Calculated properties

F diffusion along the Σ5 (210)[001] symmetric tilt grain boundary in fcc Ir by RPBE (remark: the same calculation in r2SCAN missed its lab check) → segregation energy referenced to the solute's lowest-energy site in bulk Ir (negative values favor segregation) -1.34 eV